First-principles data

Mn2B (I4/mcm) was studied in PBEsol+DMFT, where its largest lasting magnetic moment of any d shell in the paramagnetic regime equals 0.370 μ_B, its largest instantaneous d-shell moment m_inst equals 1.981 μ_B and its quasiparticle mass enhancement factor m*/mb equals 1.469.

Within PBEsol+DMFT, monoclinic Ti2Se3 (P21/m, No. 11) is found to have a largest lasting magnetic moment of any d shell in the paramagnetic regime of 0.243 μ_B, a largest instantaneous d-shell moment m_inst of 1.586 μ_B and a quasiparticle mass enhancement factor m*/mb of 1.286.

Within PBEsol+DMFT, tetragonal CoNiP (P4/nmm, No. 129) is found to have a largest lasting magnetic moment of any d shell in the paramagnetic regime of 0.079 μ_B, a largest instantaneous d-shell moment m_inst of 1.382 μ_B and a quasiparticle mass enhancement factor m*/mb of 1.308.

Within PBEsol+DMFT, Mn2RuGaN (P4/mmm) is found to have a largest lasting magnetic moment of any d shell in the paramagnetic regime of 2.760 μ_B and a largest instantaneous d-shell moment m_inst of 3.146 μ_B.